Calculated properties

Formula	Case	Method	Remark	Result
unmodified TiC (100) surface	ordered monolayer of the phosphonic acid C6H7O3P (R-PO(OH)2 → RPO3H* + ½ H2, R = phenyl)	BEEF-vdW on rev-vdW-DF2 geometries	not checked against measurements; a small difference, which magnifies errors	grafting energy per additional molecule between grafting densities of 3.06 and 3.57 nm⁻² (negative = favourable) -2.1 eV; grafting energy per additional molecule between grafting densities of 3.57 and 4.29 nm⁻² (negative = favourable) -0.5 eV
HfO2(001) (monoclinic, clean surface)	ordered monolayer of the carboxylic acid C7H5F9O2 (R-COOH → RCOO* + H*, R = 1H,1H,2H,2H-perfluorohexyl, H* on a surface anion)	rev-vdW-DF2	not checked against measurements; the surface may rebuild to a lower form; a small difference, which magnifies errors; at one density or more, includes a rearrangement of the surface	grafting energy per additional molecule between grafting densities of 1.90 and 2.53 nm⁻² (negative = favourable) -2.5 eV; grafting energy per additional molecule between grafting densities of 2.53 and 3.79 nm⁻² (negative = favourable) -2.2 eV